Formula	Space group	System	Functional	Remark	Result
Rb2NaAuH6	I4/mmm	-	RPA@r2SCAN	doubtful: it includes the strain energy of another functional's geometry	enthalpy of formation -0.13 eV per atom
TaSi6CGe6	Cm	-	r2SCAN	-	volumetric mass density 4.766 g cm⁻³; average nearest-neighbour interatomic distance 2.270 Å; unit cell dimension a 16.73 Å; lattice parameter b 3.767 Å; lattice constant c 9.573 Å; cell angle beta (conventional cell) 112.9 °
stillwellite-type PbBPO₅	-	-	HSE06+BSE	-	Eb (lowest direct exciton) 0.787 eV; optical gap (lowest bright exciton) 5.525 eV; energy at which optical absorption first reaches 10 per micrometre 5.434 eV; reflectivity at 589 nm 10.59 %; refractive index at a wavelength of 589 nm 1.965
tetragonal Ba₂MgZnN	P4/mmm	-	SCAN+rVV10	-	electronic density of states near the Fermi level (within about 0.2 eV) 0.630 states/eV per atom
TaTiPt10	Pmmm	-	LDA	-	calculated band-gap energy 0.00 eV
ScGaBr6	Fm-3m	-	PBEsol	-	modulus of rigidity (Hill average) 20.45 GPa; Young's modulus (Voigt–Reuss–Hill average) 51.75 GPa; C11 82.57 GPa; C12 13.80 GPa; C44 14.24 GPa
monoclinic C₂₈H₂₂O₂S₄	P2₁/c	-	RS-DDH	-	calculated band-gap energy 2.04 eV
cubic MnGe	Pm3̄m	-	r2SCAN-L	-	volume per atom 12.5 Å^3/atom
rhombohedral EuCa₆	R3̄	+2.4% (0001) biaxial strain, out-of-plane dimension fixed	HSE06	-	near-EF spin polarization 12.53 %; maximum local spin moment 7.322 μ_B
C10H8As3O6Nb	C2	-	rVV10	-	volume per atom 13.6 Å^3/atom
rhombohedral CdHg₂Zn₂S₅	R3m	-	HSE06	-	calculated band-gap energy 1.44 eV
tetragonal EuAgTeF	P4/nmm	+1.5% uniaxial deformation along [110]	PBEsol	-	volume per atom 21.1 Å^3/atom
W3FeCo4	I4/mmm	on the lattice of Cr3FeCo4	PBEsol	-	average nearest-neighbour interatomic distance 2.413 Å; mean bond length between the W site and its 12 nearest neighbours 2.462 Å
tetragonal MgB₂O₄	I4/m	-	RPA@r2SCAN	-	enthalpy of formation -2.61 eV per atom
SnS₂	-	isolated sheet	HSE06@PBE	-	calculated lowest direct bandgap 2.705 eV
triclinic CuPtF₆	P1̄	-	HISS	-	maximum local spin moment 0.882 μ_B